Simulation summary

Task: estimate the PBEsol result for SiC2N4 in No. 224.
Answer: mean atomic volume 21 Å^3/atom

Q: What does MACE-MPA-0 (machine-learned potential) give for Ta2S5 in No. 15?
A: The E_f is -0.8 eV atom⁻¹.

Task: estimate the RPA@r2SCAN result for TeSe in No. 225 (remark: doubtful: it includes the strain energy of another functional's geometry).
Answer: ΔE relative to P1 163.1 meV atom⁻¹

Task: estimate the M06-SX result for plutonium diselenide in No. 129 (+1.5% biaxial strain parallel to (001)).
Answer: largest single-site spin moment (m_max) 5.034 μ_B